Formula & Symmetry & Case & Functional & Remark & Result \\
\hline
Sc$_5$RhPd$_4$(1 0 1) & P4/mmm & 12.8 Å thick film & r²SCAN+SOC & doubtful: the k-mesh, or the interpolation on it, may be too coarse & density of states within about 0.2 eV of the Fermi level 0.538 states/eV per atom \\
SrScSn & - & (100) slab, thickness: approx. 7 Å, indexing: ordered cell & PBEsol & - & density of states within about 0.2 eV of the Fermi level 1.493 states/eV per atom \\
VSe$_5$ & Cmcm & two-dimensional structure, 1 ML & LDA & doubtful: the k-mesh, or the interpolation on it, may be too coarse & density of states within about 0.2 eV of the Fermi level 0.318 states/eV per atom \\
La$_8$AgCu$_2$(0 1 0) & C2/m & 7.7 Å thick film & HISS & - & density of states within about 0.2 eV of the Fermi level 0.994 states/eV per atom \\
FeCr2S4 & C2/m & (001) surface, 10.2 Å film & r²SCAN & doubtful & density of states within about 0.2 eV of the Fermi level 0.398 states/eV per atom; spin polarisation near the Fermi level 77.16 % \\
BaCuGa$_3$(1 0 0) & I4mm & 8.8 Å thick film & r²SCAN+D3(BJ)-ATM & doubtful & density of states within about 0.2 eV of the Fermi level 0.566 states/eV per atom \\
Ag$_8$In$_3$(1 1 0) & C2/m & 11.2 Å thick film & PBEsol & - & density of states within about 0.2 eV of the Fermi level 0.302 states/eV per atom \\
Ca$_4$ZnAl(1 1 0) & P4/mmm & 10.4 Å thick film & WC & doubtful & density of states within about 0.2 eV of the Fermi level 0.849 states/eV per atom \\
Sr$_4$Mg$_3$ & - & (110) slab, approx. thickness 9 Å, Zn instead of the outermost Mg & OFR2 & doubtful & density of states within about 0.2 eV of the Fermi level 0.826 states/eV per atom \\
Pd$_3$CuGa$_2$(1 1 0) & P4/mmm & 8.9 Å thick film & r²SCAN+SOC & - & density of states within about 0.2 eV of the Fermi level 0.373 states/eV per atom \\
Ti$_3$Ir$_2$In$_3$(10$\bar{1}$0) & P$\bar{6}$2m & 12.6 Å thick film & r²SCAN & - & density of states within about 0.2 eV of the Fermi level 0.521 states/eV per atom \\
Mg$_2$Au$_4$AgAl & R$\bar{3}$m & - & HSE06 & - & density of states within about 0.2 eV of the Fermi level 0.221 states/eV per atom \\